When the reaction MoCp(CO)2(NO)* → Mo(cyclo[CCHCHCHCH])(CO)2(NO)* + H* on Mo(321) precovered with 1.8 (Cp) per nm² (periodic surface cell of 1.67 square nanometres) is calculated with harmonic transition-state theory on optB88-vdW//rev-vdW-DF2 (remark: the same calculation in rev-vdW-DF2 missed its lab check on clean surfaces' barriers; an adsorbed state may be short-lived; may be too fast, as any rise to the separated fragments isn't counted), the decadic logarithm of the forward rate coefficient in s⁻¹ at 200 °C is 3.6, the decadic logarithm of the forward rate coefficient in s⁻¹ at 300 °C is 5.2 and the decadic logarithm of the forward rate coefficient in s⁻¹ at 400 °C is 6.4.